Computed values

Calculations on AuNbZn2 (P4/mmm, #123) with r2SCAN yield a density of states at the Fermi energy of 0.33 per eV per atom.

With r2SCAN, we obtain for LaPPt (P6_3/mmc, #194) a N(E_F) including spin-orbit coupling of 0.29 per eV per atom and a cohesive energy with SOC of 5.67 eV atom⁻¹.

Calculations on MgInSn (P2/m) with r2SCAN yield a CIELAB lightness L* of 94, a CIE 1976 a* coordinate of -1, a yellowness (b*) of 6 and a CIELAB chroma of 6.

Calculations on KNa2POS3 (Cm) with r2SCAN shifted to the HSE06 gap yield a RI (long-wavelength limit) of 1.85, a high-frequency dielectric constant ε_∞ of 3.42, a 589 nm refractive index of 1.89, a birefringence in the long-wavelength limit of 0.114, a birefringence (λ = 589 nm) of 0.131 and a V-number of 28.

With r2SCAN+U+rVV10, we obtain for Mg2VCl6 (C2/m) a CB effective mass m_n* within the layers of 4.1 mₑ, a m_e* (DOS) of 14 mₑ, a 300 K effective density of conduction-band states N_C of 1.3e+21 cm⁻³, a splitting between the lowest CB and the next like-spin CB of 0.00 eV, an effective mass of a hole (m*_h) of 20 mₑ and an effective hole mass in the layer plane of 14 mₑ.

Calculations on GeMnSe4 (P2/m, #10) with r2SCAN+rVV10 yield a relative change in magnetic moment per unit volumetric strain, (dM/M)/(dV/V) of 0.34 and a bulk modulus −V(∂P/∂V) of 25.0 GPa.

Calculations on Li2Sn5 (P4/mbm, #127) with r2SCAN yield a real part of the dielectric function at 633 nm of -34 and an imaginary part of the relative permittivity at 633 nm of 17.

Calculations on La4NiSn (P2_1/m, #11) with r2SCAN yield a ΔE_f of -0.44 eV atom⁻¹.